[DFT (LDA)] orthorhombic Al₅Cr₂V₂ (Immm), (001) biaxial strain, ε = +1%: density of states within about 0.2 eV of the Fermi level = 0.764 states/eV per atom, spin polarisation near the Fermi level = -3.18 %, largest spin moment on one atom = 1.520 μB
[HSEsol] orthorhombic CoTaSc₂ (Imm2), +2% biaxial strain parallel to (010), zero out-of-plane strain: density of states within about 0.2 eV of the Fermi level = 0.455 states/eV per atom, mean Fermi velocity = 4.521 10⁵ m/s, energy relative to the unstrained cell = 12.67 meV/atom, mean in-plane stress, positive in tension = 5.513 GPa
[WC] monoclinic Hf₂CN (C2/m), at p = 1.5 GPa: density of states within about 0.2 eV of the Fermi level = 0.227 states/eV per atom
[DFT (PBEsol)] Cs2RuCl5Br (I4mm), -0.75% uniaxial strain along [100]: density of states within about 0.2 eV of the Fermi level = 0.729 states/eV per atom, spin polarisation near the Fermi level = -99.99 %, largest spin moment on one atom = 1.215 μB, energy relative to the unstrained cell = 0.082 meV/atom, uniaxial stress, positive in tension = -0.136 GPa
[DFT (LDA)] tetragonal SnCo₂Fe (P4/mmm) (remark: doubtful: it relaxed to a cell whose proportions differ from the given one's by over 8%): density of states within about 0.2 eV of the Fermi level = 1.222 states/eV per atom, mean Fermi velocity = 1.696 10⁵ m/s, spin polarisation near the Fermi level = -74.15 %, largest spin moment on one atom = 2.443 μB, magnetocrystalline anisotropy (positive for an easy axis) = -0.011 meV/atom, magnetocrystalline anisotropy per volume (positive for an easy axis) = -0.141 MJ/m³
[hybrid DFT (HSE06)] tetragonal Bi₂SnMg (P4/mmm): density of states within about 0.2 eV of the Fermi level = 0.424 states/eV per atom, mean Fermi velocity = 10.07 10⁵ m/s
[DFT (r2SCAN)] tetragonal Sc₅GeTe₄ (I4/m): density of states within about 0.2 eV of the Fermi level = 0.612 states/eV per atom
[SOGGA] monoclinic AuRhBa₄ (C2/m): density of states within about 0.2 eV of the Fermi level = 0.494 states/eV per atom
[LAK] tetragonal NbTaN (P4/nmm): density of states within about 0.2 eV of the Fermi level = 0.539 states/eV per atom
[DFT (r2SCAN)] tetragonal Cu₅AgP (P4/mmm), +2.4% biaxial strain parallel to (100), zero out-of-plane strain: density of states within about 0.2 eV of the Fermi level = 0.327 states/eV per atom, energy relative to the unstrained cell = 11.90 meV/atom, mean in-plane stress, positive in tension = 6.211 GPa
[DFT (PBEsol)] rhombohedral In₄NSb₃ (R3m), at p = 3 GPa: density of states within about 0.2 eV of the Fermi level = 0.208 states/eV per atom
[DFT (r2SCAN)] Al5N3PAs (R3m), on the lattice of Ga5N3PAs (remark: doubtful): density of states within about 0.2 eV of the Fermi level = 0.074 states/eV per atom
[hybrid DFT (HSE06)] orthorhombic Zn₅Ag (Cmmm), -1.5% [010] uniaxial strain: density of states within about 0.2 eV of the Fermi level = 0.275 states/eV per atom, energy relative to the unstrained cell = 0.552 meV/atom, uniaxial stress, positive in tension = -1.117 GPa
[DFT (LDA)] ZrNbS4 (P2/m): density of states within about 0.2 eV of the Fermi level = 0.426 states/eV per atom
[DFT (PBEsol)] rhombohedral Ni₂Pt₃Co₂ (R3m): density of states within about 0.2 eV of the Fermi level = 1.261 states/eV per atom, spin polarisation near the Fermi level = -62.77 %, largest spin moment on one atom = 1.842 μB
[DFT (r2SCAN)] Fe5Co2Sn (I4/mmm): density of states within about 0.2 eV of the Fermi level = 0.501 states/eV per atom, spin polarisation near the Fermi level = -40.68 %, shear modulus (Hill average) = 71.52 GPa, Young's modulus (Hill average) = 186.8 GPa, elastic constant C11 = 261.7 GPa, elastic constant C12 = 77.07 GPa
[hybrid DFT (HSE06)] Cr3Si-type AlNb₃, at p = 3 GPa: density of states within about 0.2 eV of the Fermi level = 1.216 states/eV per atom
[DFT (r2SCAN)] cubic ScFeLa₂Se₆ (Fm3̄m), at p = 2 GPa: density of states within about 0.2 eV of the Fermi level = 0.542 states/eV per atom, spin polarisation near the Fermi level = -88.75 %, largest spin moment on one atom = 0.964 μB
[r2SCAN+SOC] L12 Pt₃Pu (remark: doubtful): density of states within about 0.2 eV of the Fermi level = 0.890 states/eV per atom, largest spin moment on one atom = 4.296 μB
[DFT (LDA)] orthorhombic AlAg₆Ti (Pmm2): density of states within about 0.2 eV of the Fermi level = 0.529 states/eV per atom, largest spin moment on one atom = 0.000 μB
[LAK] CaCu6Ga2 (P4/mmm): density of states within about 0.2 eV of the Fermi level = 0.336 states/eV per atom
[DFT (r2SCAN)] orthorhombic InCr₂TaB₄ (Pmmm): density of states within about 0.2 eV of the Fermi level = 0.450 states/eV per atom
[WC] tetragonal FeSc₂Mg (P4/mmm): density of states within about 0.2 eV of the Fermi level = 0.474 states/eV per atom
[WC] cubic InCo₂Mn (Fm3̄m): density of states within about 0.2 eV of the Fermi level = 0.996 states/eV per atom, mean Fermi velocity = 1.893 10⁵ m/s, spin polarisation near the Fermi level = 10.11 %, largest spin moment on one atom = 2.994 μB
[hybrid DFT (HSE06)] orthorhombic AlPt₂Mn (Cmmm), (010) biaxial strain, ε = +1% (remark: not the ground state): density of states within about 0.2 eV of the Fermi level = 0.193 states/eV per atom, spin polarisation near the Fermi level = 11.54 %, largest spin moment on one atom = 4.318 μB
[MS2] MgScZr (I4mm): density of states within about 0.2 eV of the Fermi level = 0.797 states/eV per atom, mean Fermi velocity = 2.643 10⁵ m/s
[AM05] tetragonal FeRh₅ (P4/mmm) (remark: not the ground state): density of states within about 0.2 eV of the Fermi level = 1.280 states/eV per atom, spin polarisation near the Fermi level = 3.51 %, largest spin moment on one atom = 2.460 μB
[rev-vdW-DF2] 6R-TaS2 (R3m), -0.8% uniaxial strain along [1-100]: density of states within about 0.2 eV of the Fermi level = 0.572 states/eV per atom, energy relative to the unstrained cell = 0.738 meV/atom, uniaxial stress, positive in tension = -1.444 GPa
[r2SCAN+rVV10] rhombohedral Cu₅AgNi (R3m), (0001) biaxial strain, ε = +2%: density of states within about 0.2 eV of the Fermi level = 0.430 states/eV per atom
[AM05] trigonal NiCo₂Mo₃Si₃ (P3m1), +1% [11̄00] uniaxial strain: density of states within about 0.2 eV of the Fermi level = 0.616 states/eV per atom
[OFR2] orthorhombic MoNbTe₄ (Amm2), -1.6% [100] uniaxial strain: density of states within about 0.2 eV of the Fermi level = 0.620 states/eV per atom
[SOGGA11] Pt5Pd2Zn (I4/mmm), +2.4% biaxial strain in the (100) plane: density of states within about 0.2 eV of the Fermi level = 1.018 states/eV per atom